Simulation summary

BN [F-43m], Frank partial of interstitial type, Burgers vector 1/3⟨111⟩, line along ⟨110⟩, fault plane (111), lowest core structure found, dipole array with cores 12 Å apart; r2SCAN (remark: not checked against measurements; the cell has little or no gap, so it may not be converged); minimum B-N bond length in the N core: 1.46 Å; maximum B–N bond length at the N core: 1.78 Å; length of the N-N bond at the N dislocation core: 1.31 Å